DFT results

Task: estimate the r2SCAN result for NiMnTe3 (R-3).
Answer: average Bader charge of Ni 0.21 e, average Bader charge of Mn 0.88 e and average Bader charge of Te -0.36 e

Q: What does r2SCAN give for D024 HfPt3 (P63/mmc)?
A: The average Bader charge of Hf is 2.01 e and the average Bader charge of Pt is -0.67 e.

Task: estimate the r2SCAN result for TiLi5P3 (C2/c, monoclinic).
Answer: average Bader charge of Li 0.86 e, average Bader charge of Ti 1.57 e and average Bader charge of P -1.96 e

Q: What does r2SCAN give for V2NbSi (Cmcm, orthorhombic)?
A: The average Bader charge of Nb is 0.58 e, the average Bader charge of V is 0.52 e and the average Bader charge of Si is -1.62 e.

Q: What does r2SCAN give for Lu(TeO3)F (P21/m)?
A: The average Bader charge of Lu is 2.32 e, the average Bader charge of Te is 2.34 e, the average Bader charge of O is -1.28 e and the average Bader charge of F is -0.82 e.

Q: What does r2SCAN give for AgNdP4O12 (P2_1/c, monoclinic)?
A: The average Bader charge of Ag is 0.76 e, the average Bader charge of Nd is 2.42 e, the average Bader charge of P is 3.88 e and the average Bader charge of O is -1.56 e.

Task: estimate the r2SCAN result for ordered CuIn0.5Ga1.5 (P-4m2, tetragonal).
Answer: average Bader charge of Cu -0.47 e, average Bader charge of In 0.38 e and average Bader charge of Ga 0.19 e

Task: estimate the r2SCAN result for Mn6W6C (Fd-3m, cubic).
Answer: average Bader charge of W 0.33 e, average Bader charge of Mn -0.03 e and average Bader charge of C -1.74 e

Q: What does r²SCAN+rVV10 give for AgRbCsAs (P2_1/m, monoclinic)?
A: The average Bader charge of Cs is 0.69 e, the average Bader charge of Rb is 0.73 e, the average Bader charge of Ag is -0.23 e and the average Bader charge of As is -1.18 e.

Task: estimate the r2SCAN result for Ag2SrSiSe2S2 (C2, monoclinic).
Answer: average Bader charge of Ag 0.35 e, average Bader charge of Sr 1.59 e, average Bader charge of Si 2.47 e, average Bader charge of Se -1.12 e and average Bader charge of S -1.26 e

Task: estimate the r²SCAN+rVV10 result for C10H14B2CdCl4N2O4 (P-1).
Answer: average Bader charge of N -1.36 e, average Bader charge of H 0.34 e, average Bader charge of Cd 1.23 e, average Bader charge of B 2.31 e, average Bader charge of C 0.07 e and average Bader charge of O -1.45 e

Q: What does r2SCAN give for Zn4CuRh5 (P4/mmm, tetragonal)?
A: The average Bader charge of Rh is -0.42 e, the average Bader charge of Cu is 0.22 e and the average Bader charge of Zn is 0.46 e.

Q: What does r2SCAN give for InIrMg (Pmmm, orthorhombic)?
A: The average Bader charge of Mg is 1.54 e, the average Bader charge of Ir is -1.97 e and the average Bader charge of In is 0.43 e.

Task: estimate the r2SCAN result for CoSc2B6 (Pbam, orthorhombic).
Answer: average Bader charge of Sc 1.65 e, average Bader charge of Co 0.26 e and average Bader charge of B -0.59 e

Task: estimate the r2SCAN result for NbVIr6 (P-6m2).
Answer: average Bader charge of Nb 1.64 e, average Bader charge of V 1.41 e and average Bader charge of Ir -0.51 e

Task: estimate the r²SCAN+rVV10 result for VRaSeS2 (Amm2, orthorhombic).
Answer: average Bader charge of Ra 1.56 e, average Bader charge of V 1.54 e, average Bader charge of Se -0.98 e and average Bader charge of S -1.06 e

Q: What does r²SCAN+rVV10 give for Y3LiNa2Se6 (C2/m, monoclinic)?
A: The average Bader charge of Na is 0.86 e, the average Bader charge of Li is 0.92 e, the average Bader charge of Y is 1.97 e and the average Bader charge of Se is -1.42 e.

Q: What does r2SCAN give for KSrRhO3 (C2/m)?
A: The average Bader charge of K is 0.82 e, the average Bader charge of Sr is 1.59 e, the average Bader charge of Rh is 1.09 e and the average Bader charge of O is -1.17 e.

Q: What does r²SCAN+rVV10 give for K2PbNp3S8 (R3m)?
A: The average Bader charge of K is 0.83 e, the average Bader charge of Pb is 1.06 e, the average Bader charge of Np is 2.06 e and the average Bader charge of S is -1.11 e.

Q: What does r²SCAN+rVV10 give for H8O8P2 (Pccn, orthorhombic)?
A: The average Bader charge of H is 0.67 e, the average Bader charge of P is 3.05 e and the average Bader charge of O is -1.44 e.

Q: What does r2SCAN give for IrRh3Y2 (R-3m, rhombohedral)?
A: The average Bader charge of Y is 1.68 e, the average Bader charge of Rh is -0.75 e and the average Bader charge of Ir is -1.10 e.

Q: What does r2SCAN give for MgF2 (Pbcn)?
A: The average Bader charge of Mg is 1.80 e and the average Bader charge of F is -0.90 e.

Q: What does r2SCAN give for WHoO4Cl (C2/m, monoclinic)?
A: The average Bader charge of Ho is 2.28 e, the average Bader charge of W is 3.00 e, the average Bader charge of O is -1.13 e and the average Bader charge of Cl is -0.74 e.

Q: What does r²SCAN+rVV10 give for C16H18ClNO2S (P-1, triclinic)?
A: The average Bader charge of C is 0.09 e, the average Bader charge of H is 0.08 e, the average Bader charge of O is -1.29 e, the average Bader charge of N is -1.31 e, the average Bader charge of S is 1.32 e and the average Bader charge of Cl is -0.31 e.

Q: What does r2SCAN give for SnGa4In5 (Cm, monoclinic)?
A: The average Bader charge of In is 0.11 e, the average Bader charge of Ga is -0.11 e and the average Bader charge of Sn is -0.13 e.

Task: estimate the r²SCAN+rVV10 result for PtRu2N10H30Cl10 (C2/m, monoclinic).
Answer: average Bader charge of Pt 1.08 e, average Bader charge of Ru 1.36 e, average Bader charge of N -1.13 e, average Bader charge of H 0.43 e and average Bader charge of Cl -0.54 e

Q: What does r²SCAN+U give for perovskite neodymium chromite?
A: The average Bader charge of Nd is 2.20 e, the average Bader charge of Cr is 1.85 e and the average Bader charge of O is -1.35 e.

Q: What does r²SCAN+rVV10 give for SnLiCsTe2 (C2/m, monoclinic)?
A: The average Bader charge of Cs is 0.77 e, the average Bader charge of Li is 0.87 e, the average Bader charge of Sn is 0.55 e and the average Bader charge of Te is -1.10 e.

Q: What does r²SCAN+rVV10 give for TaCs5O4F2 (Amm2, orthorhombic)?
A: The average Bader charge of Cs is 0.86 e, the average Bader charge of Ta is 2.72 e, the average Bader charge of O is -1.31 e and the average Bader charge of F is -0.88 e.

Q: What does r2SCAN give for Pt2NiSc3 (P4/mmm, tetragonal)?
A: The average Bader charge of Sc is 1.62 e, the average Bader charge of Ni is -1.42 e and the average Bader charge of Pt is -1.71 e.

Q: What does r2SCAN give for PuLi2N2 (P-3m1, trigonal)?
A: The average Bader charge of Li is 0.85 e, the average Bader charge of Pu is 1.95 e and the average Bader charge of N is -1.83 e.

Q: What does r²SCAN+rVV10 give for SrBa2Te3 (P-3m1, trigonal)?
A: The average Bader charge of Ba is 1.41 e, the average Bader charge of Sr is 1.50 e and the average Bader charge of Te is -1.44 e.